Calculated properties

1. UAc2Rb3Se6 [C2/m]: r2SCAN+rVV10 Rb 4p PDOS per atom integrated over occupied states 6.0, occupied Rb 4p band center relative to the valence band maximum -12.18 eV, Ac 6d PDOS per atom integrated over occupied states 1.8, Ac 5f PDOS per atom integrated over occupied states 0.4, occupied Ac 5f band center relative to the valence band maximum -2.91 eV, U 6d PDOS per atom integrated over occupied states 1.8
2. Al3CoY2 [R-3m]: r2SCAN meta-GGA Y 4d PDOS per atom integrated over occupied states 2.2, yttrium 4d band centre (filled states only, Fermi level at zero) -1.91 eV, Co 3d PDOS per atom integrated over occupied states 7.8, cobalt 3d band centre (filled states only, Fermi level at zero) -1.88 eV, Al 3p PDOS per atom integrated over occupied states 2.4, aluminum 3p band centre (filled states only, Fermi level at zero) -2.81 eV